Computed values

At the rev-vdW-DF2 level, SiH2Cl2(ads) on TiSi2(111) (C54 phase, Si-terminated, precovered with CH3 at 10.3 × 10¹⁴ cm⁻²) (supercell area of 1.36 nm²) (remark: the surface itself rearranges; the layer rearranges into a lower form than its reference; an adsorbed state may be short-lived; the layer has a lower arrangement that the search missed; may include a further rebuilding of the surface) shows a maximum Cl-Si bond length within the adsorbate of 2.06 angstrom and a Si–H bond length in the adsorbate of 1.48 angstrom.